DFT results

Formula  Space group  Theory  Largest spin moment on one atom [μB]
orthorhombic LaGd2Al3F18  Immm  DFT-HSE06  6.839